1. cubic Pb<sub>3</sub>ZnTe<sub>4</sub> [P-43m]: HSE06 hybrid DFT computed E<sub>g</sub> 0.34 eV
2. orthorhombic NaHg<sub>2</sub>GaS<sub>4</sub> [Ama2]: GW (G0W0 from HSE06) computed E<sub>g</sub> 1.70 eV
3. trigonal Fe<sub>3</sub>Co<sub>4</sub>Pt<sub>3</sub> [P3m1]: HSE06 hybrid DFT computed E<sub>g</sub> 0.00 eV
4. monoclinic Cs<sub>4</sub>MgCdGe<sub>2</sub> [C2/m]: PBEsol0 computed E<sub>g</sub> 1.24 eV